formula  symmetry  system  functional  vacuum work function [eV]
Y2AlSi2  Immm  (100) surface, 10.2 Å film  DFT-r2SCAN  3.57
TiW  Cmmm, No. 65  (010) slab, 6.8 Å slab  DFT-PBEsol  4.78